Computed values

With LDA, we obtain for Ti5SnIn2O2 [I4/mmm] (remark: doubtful: it includes the strain energy of another functional's geometry) an energy of mixing from Ti3InO and Sn3InO in the Pm-3m structure of -5.125 meV/atom.